With r2SCAN, we obtain for Mg2Lu2Zr in I4/mmm, no. 139 a density of 6.449 g/cm^3, an average nearest-neighbor distance of 3.192 Å, an a-axis lattice constant of 3.361 Å, a c of 22.33 Å and a ⟨d⟩ from the Lu site to its 12 NNs of 3.327 Å.